Cu3AgSr4 in Pmm2, +1% uniaxial strain along [100] by r2SCAN meta-GGA => V/N 29.2 Å^3/atom
SnPtBa in P213 by r2SCAN meta-GGA => crystal density 8.204 g/cm³, average distance from each atom to its closest neighbor 2.828 Å, a-axis lattice constant 7.148 Å, ⟨dNN⟩ (Sn site, 3-fold coordination) 2.593 Å
GaTi6Si in P-6m2 by PET-OMAD-S (machine-learned potential) => bulk elastic modulus 117 GPa
AuCs5O2Te in P4/mmm, +0.75% uniaxial strain along [001] by r2SCAN meta-GGA => median optical transition energy 6.071 eV, strain energy 0.206 meV per atom, uniaxial stress (+ tensile, − compressive) 0.250 GPa
Sc2Sr2O5 in C2/m by DFT (PBEsol) => formation enthalpy -3.24 eV/atom
Al3S4 in C2/m by MS0 => computed band gap Eg 0.00 eV
ZrNbF6 in Fm-3m, on the lattice of TiNbF6 by DFT (PBEsol) (remark: doubtful: a missing or small moment may come from starting with too little spin, or none) => DOS near EF (about ±0.2 eV) 0.840 states/eV per atom
Ni2MoCrTi4 in P4/mmm by DFT-LDA => V/N 13.3 Å^3/atom